Simulation summary

At the r²SCAN level, MgHfPdCu (space group F-43m) shows a volume of 16.4 Å³/atom.
At the r²SCAN level, Fe2CoGe (space group P4/mmm, No. 123) shows a width of hyperbolic range of 0.00 eV and a mean interband ε2 from 800 to 2500 nm of 29.
According to r²SCAN, Mg2Pd3Si (space group Cmmm, No. 65) has a resistivity times mean free path along worst axis of 12.0 ×10⁻¹⁶ Ω m².
According to HSE06, Ba4YCuW2O12 (space group P4/mmm, No. 123) has a theoretical band gap with spin-orbit coupling of 1.37 eV.
At the r2SCAN+rVV10 level, Sn7Te10 (space group R-3m, No. 166) shows a formation energy of -0.24 eV/atom.
At the r²SCAN level, Ca3Au4In2 (space group C2/m, No. 12) shows a width of hyperbolic range of 0.00 eV and a mean interband ε2 from 800 to 2500 nm of 33.
At the r²SCAN level, Ca3Mg3In8 (space group Immm) shows a resistivity times mean free path along worst axis of 30.2 ×10⁻¹⁶ Ω m².
At the r2SCAN shifted to the HSE06 gap + SOC level, Bi4In2S9 (space group P-3c1, No. 165) shows a refractive index at 589 nm (across c) of 4.43 and a refractive index at 589 nm (along c) of 4.26.